{"compound": "amorphous gallium zinc oxide with an atomic Ga:Zn ratio of 1:5", "system": "Zn atom (bonded to 4 O; to 5 O without the defect; 2.85 Å from the defect) at an O vacancy (charge +2; the missing O was bonded to 4 Zn; nearest metals Zn at 2.0 Å, Zn at 2.2 Å, Zn at 2.6 Å, Zn at 2.9 Å and Zn at 3.3 Å)", "method": "r²SCAN", "remark": "not checked against measurements; a learned potential made the glass; without the cell's charged background, about 0.2 eV higher per unit of positive charge; with the core hole its sign may differ", "initial-state Zn 1s binding-energy shift (relative to its element's mean in the defect-free film) [eV]": 0.36, "initial-state Zn 1s binding-energy shift (relative to the same atom without the defect) [eV]": 0.40}
{"compound": "amorphous indium zinc oxide with an atomic In:Zn ratio of 1:1", "system": "Zn atom (bonded to 4 O; 3.33 Å from the defect) at an O vacancy holding two H (charge +2; as one H on metal and a hydroxyl; the missing O was bonded to 3 In and 1 Zn; nearest metals Zn at 1.8 Å, In at 2.2 Å, In at 2.3 Å, In at 2.8 Å and In at 3.0 Å)", "method": "r²SCAN", "remark": "not checked against measurements; a learned potential made the glass; without the cell's charged background, about 0.2 eV higher per unit of positive charge; with the core hole its sign may differ", "initial-state Zn 1s binding-energy shift (relative to its element's mean in the defect-free film) [eV]": 0.26, "initial-state Zn 1s binding-energy shift (relative to the same atom without the defect) [eV]": 0.05}
{"compound": "non-crystalline In–Ga–Zn oxide with [In]:[Ga]:[Zn] = 1:1:4", "system": "Zn atom (bonded to 4 O; 3.79 Å from the defect) at an O vacancy holding two H (charge +2; as one H on metal and a hydroxyl; the missing O was bonded to 1 In, 1 Ga and 2 Zn; nearest metals Ga at 1.9 Å, Zn at 2.0 Å, In at 2.6 Å, Ga at 3.3 Å and Zn at 3.5 Å)", "method": "r²SCAN", "remark": "not checked against measurements; a learned potential made the glass; the structure isn't a minimum in HSE06; without the cell's charged background, about 0.2 eV higher per unit of positive charge; with the core hole its sign may differ", "initial-state Zn 1s binding-energy shift (relative to its element's mean in the defect-free film) [eV]": 0.20, "initial-state Zn 1s binding-energy shift (relative to the same atom without the defect) [eV]": -0.02}
{"compound": "amorphous In-Ga-Zn oxide (In:Ga:Zn = 1:3:6)", "system": "Zn atom (bonded to 4 O; 3.76 Å from the defect) at an O vacancy (charge +2; the missing O was bonded to 1 Ga and 3 Zn; nearest metals Zn at 2.0 Å, Zn at 2.1 Å, Zn at 2.1 Å, Ga at 2.5 Å and Zn at 3.2 Å)", "method": "r²SCAN", "remark": "not checked against measurements; a learned potential made the glass; without the cell's charged background, about 0.2 eV higher per unit of positive charge; with the core hole its sign may differ", "initial-state Zn 1s binding-energy shift (relative to its element's mean in the defect-free film) [eV]": 0.23, "initial-state Zn 1s binding-energy shift (relative to the same atom without the defect) [eV]": 0.30}
{"compound": "amorphous gallium zinc oxide with an atomic Ga:Zn ratio of 1:1", "system": "Zn atom (bonded to 4 O; 2.64 Å from the defect) at interstitial H (charge -1; as a hydroxyl; nearest metals Zn at 2.3 Å, Zn at 2.5 Å, Zn at 2.6 Å, Zn at 2.6 Å and Ga at 2.8 Å)", "method": "r²SCAN", "remark": "not checked against measurements; a learned potential made the glass; metals trap two of the electrons; without the cell's charged background, about 0.2 eV higher per unit of positive charge; with the core hole its sign may differ", "initial-state Zn 1s binding-energy shift (relative to its element's mean in the defect-free film) [eV]": 0.30, "initial-state Zn 1s binding-energy shift (relative to the same atom without the defect) [eV]": 0.11}
{"compound": "non-crystalline In–Ga–Zn oxide with [In]:[Ga]:[Zn] = 3:1:1", "system": "Zn atom (bonded to 4 O; 3.11 Å from the defect) at an O vacancy holding one H (charge +1; as H on metal; the missing O was bonded to 4 In; nearest metals In at 2.1 Å, In at 2.3 Å, In at 2.3 Å, In at 2.5 Å and In at 3.1 Å)", "method": "r²SCAN", "remark": "not checked against measurements; a learned potential made the glass; without the cell's charged background, about 0.2 eV higher per unit of positive charge; with the core hole its sign may differ", "initial-state Zn 1s binding-energy shift (relative to its element's mean in the defect-free film) [eV]": -0.10, "initial-state Zn 1s binding-energy shift (relative to the same atom without the defect) [eV]": -0.01}
{"compound": "amorphous indium zinc oxide with an atomic In:Zn ratio of 1:2", "system": "Zn atom (neighbours O at 1.95, 1.97 and 2.04 Å; H at 1.71 Å; nearest metal Zn at 2.89 Å; 1.71 Å from the defect) at an O vacancy holding one H (charge -1; as H on metal; the missing O was bonded to 2 In and 2 Zn; nearest metals Zn at 1.9 Å, In at 2.1 Å, In at 2.3 Å, Zn at 2.7 Å and Zn at 3.2 Å)", "method": "r²SCAN", "remark": "not checked against measurements; a learned potential made the glass; it may ionize in a larger cell; metals trap two of the electrons, and in HSE06 such forms are almost never as stable as charge +1; without the cell's charged background, about 0.2 eV higher per unit of positive charge; with the core hole its sign may differ", "initial-state Zn 1s binding-energy shift (relative to its element's mean in the defect-free film) [eV]": 0.72, "initial-state Zn 1s binding-energy shift (relative to the same atom without the defect) [eV]": 0.66}
{"compound": "amorphous gallium zinc oxide with an atomic Ga:Zn ratio of 1:2", "system": "Zn atom (bonded to 4 O; 2.45 Å from the defect) at interstitial H (charge -1; as a hydroxyl; nearest metals Zn at 2.4 Å, Zn at 2.4 Å, Zn at 2.4 Å, Zn at 2.7 Å and Ga at 2.9 Å)", "method": "r²SCAN", "remark": "not checked against measurements; a learned potential made the glass; it may ionize in a larger cell; metals trap two of the electrons, and in HSE06 such forms are almost never as stable as charge +1; includes a lasting rearrangement of the glass; without the cell's charged background, about 0.2 eV higher per unit of positive charge; with the core hole its sign may differ", "initial-state Zn 1s binding-energy shift (relative to its element's mean in the defect-free film) [eV]": 0.00, "initial-state Zn 1s binding-energy shift (relative to the same atom without the defect) [eV]": 0.03}
{"compound": "a-InGaZnO4 (cooling rate 3 K/ps)", "system": "Zn atom (bonded to 4 O; 2.49 Å from the defect) at an O vacancy holding two H (charge +2; as one H on metal and a hydroxyl; the missing O was bonded to 2 In and 2 Zn; nearest metals In at 2.1 Å, In at 2.1 Å, Zn at 2.2 Å, Zn at 2.5 Å and Ga at 3.4 Å)", "method": "r²SCAN", "remark": "not checked against measurements; a learned potential made the glass; without the cell's charged background, about 0.2 eV higher per unit of positive charge; with the core hole its sign may differ", "initial-state Zn 1s binding-energy shift (relative to its element's mean in the defect-free film) [eV]": 0.81, "initial-state Zn 1s binding-energy shift (relative to the same atom without the defect) [eV]": 0.85}
{"compound": "amorphous In-Ga-Zn oxide (In:Ga:Zn = 1:2:1)", "system": "Zn atom (bonded to 4 O; 3.86 Å from the defect) at interstitial H (charge -1; as a hydroxyl; nearest metals Ga at 2.4 Å, Ga at 2.4 Å, In at 2.8 Å, Ga at 2.9 Å and Ga at 3.0 Å)", "method": "r²SCAN", "remark": "not checked against measurements; a learned potential made the glass; it may ionize in a larger cell; metals trap two of the electrons, and in HSE06 such forms are almost never as stable as charge +1; includes a lasting rearrangement of the glass; without the cell's charged background, about 0.2 eV higher per unit of positive charge; with the core hole its sign may differ", "initial-state Zn 1s binding-energy shift (relative to its element's mean in the defect-free film) [eV]": -0.23, "initial-state Zn 1s binding-energy shift (relative to the same atom without the defect) [eV]": 0.22}
{"compound": "amorphous gallium zinc oxide with an atomic Ga:Zn ratio of 5:1", "system": "Zn atom (bonded to 4 O; 3.79 Å from the defect) at an O vacancy (charge +2; the missing O was bonded to 3 Ga; nearest metals Ga at 1.7 Å, Ga at 2.4 Å, Ga at 2.7 Å, Ga at 2.9 Å and Ga at 3.2 Å)", "method": "r²SCAN", "remark": "not checked against measurements; a learned potential made the glass; without the cell's charged background, about 0.2 eV higher per unit of positive charge; with the core hole its sign may differ", "initial-state Zn 1s binding-energy shift (relative to its element's mean in the defect-free film) [eV]": -0.21, "initial-state Zn 1s binding-energy shift (relative to the same atom without the defect) [eV]": 0.02}
{"compound": "amorphous indium zinc oxide with an atomic In:Zn ratio of 1:3", "system": "Zn atom (bonded to 4 O; 3.19 Å from the defect) at an O vacancy (charge 0; the missing O was bonded to 2 In and 2 Zn; nearest metals Zn at 1.8 Å, In at 2.2 Å, In at 2.2 Å, Zn at 2.4 Å and Zn at 3.1 Å)", "method": "r²SCAN", "remark": "not checked against measurements; a learned potential made the glass; it may ionize in a larger cell; with the core hole its sign may differ", "initial-state Zn 1s binding-energy shift (relative to its element's mean in the defect-free film) [eV]": 0.20, "initial-state Zn 1s binding-energy shift (relative to the same atom without the defect) [eV]": 0.04}
{"compound": "non-crystalline In–Ga–Zn oxide with [In]:[Ga]:[Zn] = 2:1:2", "system": "Zn atom (bonded to 5 O; 3.84 Å from the defect) at an O vacancy holding one H (charge +1; as H on metal; the missing O was bonded to 1 In, 1 Ga and 1 Zn; nearest metals Ga at 1.9 Å, Zn at 2.2 Å, Zn at 2.7 Å, In at 3.0 Å and Ga at 3.7 Å)", "method": "r²SCAN", "remark": "not checked against measurements; a learned potential made the glass; without the cell's charged background, about 0.2 eV higher per unit of positive charge; with the core hole its sign may differ", "initial-state Zn 1s binding-energy shift (relative to its element's mean in the defect-free film) [eV]": -0.09, "initial-state Zn 1s binding-energy shift (relative to the same atom without the defect) [eV]": 0.04}
{"compound": "amorphous indium zinc oxide with an atomic In:Zn ratio of 1:5", "system": "Zn atom (bonded to 3 O; 3.45 Å from the defect) at an O vacancy (charge +2; the missing O was bonded to 4 Zn; nearest metals Zn at 1.9 Å, Zn at 2.2 Å, Zn at 2.5 Å, Zn at 2.5 Å and Zn at 3.3 Å)", "method": "r²SCAN", "remark": "not checked against measurements; a learned potential made the glass; without the cell's charged background, about 0.2 eV higher per unit of positive charge; with the core hole its sign may differ", "initial-state Zn 1s binding-energy shift (relative to its element's mean in the defect-free film) [eV]": 1.18, "initial-state Zn 1s binding-energy shift (relative to the same atom without the defect) [eV]": 0.11}
{"compound": "amorphous gallium zinc oxide with an atomic Ga:Zn ratio of 2:1", "system": "Zn atom (bonded to 4 O; 3.03 Å from the defect) at an O vacancy holding one H (charge +1; as H on metal; the missing O was bonded to 2 Ga and 1 Zn; nearest metals Ga at 1.9 Å, Zn at 2.0 Å, Ga at 2.5 Å, Ga at 2.5 Å and Zn at 3.5 Å)", "method": "r²SCAN", "remark": "not checked against measurements; a learned potential made the glass; includes a lasting rearrangement of the glass; without the cell's charged background, about 0.2 eV higher per unit of positive charge; with the core hole its sign may differ", "initial-state Zn 1s binding-energy shift (relative to its element's mean in the defect-free film) [eV]": 0.11, "initial-state Zn 1s binding-energy shift (relative to the same atom without the defect) [eV]": 0.15}
{"compound": "amorphous indium zinc oxide with an atomic In:Zn ratio of 2:1", "system": "Zn atom (bonded to 4 O; 3.61 Å from the defect) (the lower in shift of 2 such) at an O vacancy (charge 0; the missing O was bonded to 1 In and 3 Zn; nearest metals Zn at 1.9 Å, In at 2.2 Å, Zn at 2.3 Å, Zn at 2.3 Å and In at 3.3 Å)", "method": "r²SCAN", "remark": "not checked against measurements; a learned potential made the glass; includes a lasting rearrangement of the glass; with the core hole its sign may differ", "initial-state Zn 1s binding-energy shift (relative to its element's mean in the defect-free film) [eV]": 0.01, "initial-state Zn 1s binding-energy shift (relative to the same atom without the defect) [eV]": -0.07}